* disilicon dinitride oxide (Si$_2$N$_2$O) (Cmc2$_1$), O vacancy paired with an O vacancy (VO–VO): r²SCAN (remark: v_O–v_O(+4) may not be converged) binding energy (positive if they attract) (v_O(+2) + v_O(+2) → v_O–v_O(+4)) -1.82 eV
* ZrSiO4 (I41/amd), F on O's site next to P on Si's site: HSE06 metastable transition level above valence band (+2/+1) 4.49 eV, metastable transition level below conduction band (+2/+1) 1.96 eV, metastable transition level above valence band (+1/0) 3.22 eV, metastable transition level below conduction band (+1/0) 3.23 eV, metastable transition level above valence band (-1/-2) 5.30 eV, metastable transition level below conduction band (-1/-2) 1.15 eV
* Ba$_2$ClP$_7$ (100) (P2$_1$/m), Cl-terminated, with Ba and 2 P beneath, from the bulk band edges: r2SCAN+rVV10 electron affinity 3.3 eV
* AlAsSZn (R3m), Al vacancy (VAl): HSE06 transition level above valence band (0/-1) 0.73 eV, transition level below conduction band (0/-1) 1.53 eV, transition level above valence band (-1/-2) 1.10 eV, transition level below conduction band (-1/-2) 1.17 eV, transition level above valence band (-2/-3) 1.82 eV, transition level below conduction band (-2/-3) 0.45 eV